| Crystal | Space group | Functional | Remark | Formation energy [eV/atom] | lab value |
|---|---|---|---|---|---|
| Ag6InBi | Pmm2 | PET-MAD-S 1.6 (machine-learned potential) | - | 0.03 | - |
| FeZrSr2O6 | Fm-3m | DFT (PBEsol) | - | -2.74 | - |
| AuVO2 | R-3m | DFT-LDA | doubtful: it relaxed to a cell whose proportions differ from the given one's by over 8% | -1.76 | - |
| ZrSnSSe3 | Pm | PBE+D3(BJ) | - | -0.86 | - |
| GaLiO2 | Fd-3m | MS2 | doubtful: it includes the strain energy of another functional's geometry | -2.13 | - |
| B4AsSb3 | P-4m2 | PET-MAD-S 1.6 (machine-learned potential) | - | 0.24 | - |
| BiSbSeTe2 | Imm2 | DFT (PBEsol) | - | -0.05 | - |
| SrSn3Te4 | Pm-3m | DFT (PBEsol) | - | -0.64 | - |
| GaBiN2 | P3m1 | SevenNet-0 (machine-learned potential) | - | 0.23 | - |
| ZrCdN2 | R-3m | WC | - | -1.04 | - |
| ordered Sn0.25Si0.25Ge0.5 | R3m | vdW-DF2 | - | 0.10 | - |
| HfTiPb2O6 | Amm2 | DFT (PBEsol) | - | -2.45 | - |
| VCaSrO4 | I4mm | revPBE | doubtful: it includes the strain energy of another functional's geometry | -2.73 | - |
| Sc2AgAu | Fm-3m | MACE-MPA-0 (machine-learned potential) | - | -0.56 | - |
| MnS2 | Pnma | PET-OMat-S (machine-learned potential) | doubtful: it relaxed to a cell whose proportions differ from the given one's by over 8% | -0.52 | MnS2 (hauserite, Pa-3): formation enthalpy = -0.7732 eV/atom (298.15 K) |
| Ti3TaSi3Ge | Pmm2 | LAK | doubtful: it includes the strain energy of another functional's geometry | -0.33 | - |